Crystal & Space group & Theory & Remark & Energy of formation [eV per atom] \\
\hline
CaCdBr4 & C2/m & DFT (r2SCAN) & doubtful: it includes the strain energy of another functional's geometry & -1.79 \\